{"compound": "Ni₂Ti₂GeSi", "space_group": "No. 31", "system": "(100) facet, slab thickness = 7.3 Å", "method": "PBEsol", "remark": "doubtful: it includes the strain energy of another functional's geometry", "E_surf [J/m^2]": 2.65}
{"compound": "Pd4Au3Ag2In3", "space_group": "Imm2", "system": "(010) surface, 6.3 Å film", "method": "vdW-DF-cx", "remark": "doubtful: it includes the strain energy of another functional's geometry", "E_surf [J/m^2]": 1.46}
{"compound": "WMoN2", "space_group": "P3m1", "system": "(11-20) surface, 5.9 Å film", "method": "PET-MAD-S 1.6 (machine-learned potential)", "E_surf [J/m^2]": 1.36}
{"compound": "PdPtGeSi", "space_group": "No. 31", "system": "(100) facet, slab thickness = 7.2 Å", "method": "SevenNet-l3i5 (machine-learned potential)", "E_surf [J/m^2]": 1.04}
{"compound": "CsSbO2", "space_group": "C2/c", "system": "(001) surface, 4.7 Å film", "method": "PBEsol", "E_surf [J/m^2]": 0.26}
{"compound": "hcp Ag", "space_group": "No. 194", "system": "(0001) facet, slab thickness = 9.6 Å", "measured": "Ag (Fm-3m): mean surface energy 1.1 J/m²", "method": "EAM (force field)", "E_surf [J/m^2]": 0.62}
{"compound": "CoFe₄", "space_group": "No. 139", "system": "(001) facet, slab thickness = 21.4 Å", "method": "AM05", "remark": "doubtful: it includes the strain energy of another functional's geometry", "E_surf [J/m^2]": 3.27}
{"compound": "Ni₂FeMn", "space_group": "No. 99", "system": "(110) facet, slab thickness = 3.5 Å", "method": "MEAM (force field)", "E_surf [J/m^2]": 1.93}
{"compound": "HT-clinoenstatite MgSiO₃", "system": "(001) facet, slab thickness = 4.9 Å", "method": "PBEsol", "E_surf [J/m^2]": 1.10}
{"compound": "θ-Al₂O₃", "system": "(100) facet, slab thickness = 22.7 Å", "measured": "Al2O3 (phase not stated): mean surface energy 0.905 J/m² (face)", "method": "PBE+D3(BJ)", "remark": "doubtful: it includes the strain energy of another functional's geometry", "E_surf [J/m^2]": 0.92}
{"compound": "AlInSe₃", "space_group": "No. 161", "system": "(11-20) facet, slab thickness = 13.3 Å", "method": "PBEsol", "E_surf [J/m^2]": 0.42}
{"compound": "SnAuNi₂", "space_group": "No. 63", "system": "(001) facet, slab thickness = 4.3 Å", "method": "vdW-DF-cx", "remark": "doubtful: it includes the strain energy of another functional's geometry", "E_surf [J/m^2]": 1.54}
{"compound": "LiOsO3", "space_group": "R-3c", "system": "(11-20) surface, 10.2 Å film", "method": "PBEsol", "E_surf [J/m^2]": 1.43}
{"compound": "Co₂Fe", "space_group": "No. 164", "system": "(0001) facet, slab thickness = 12.3 Å", "method": "PET-OMat-S (machine-learned potential)", "E_surf [J/m^2]": 2.12}
{"compound": "TiZrSi₂", "space_group": "No. 26", "system": "(010) facet, slab thickness = 15.5 Å", "method": "PBE", "E_surf [J/m^2]": 2.27}
{"compound": "CaPbH₄", "space_group": "No. 31", "system": "(100) facet, slab thickness = 9.0 Å", "method": "PBEsol", "E_surf [J/m^2]": 0.36}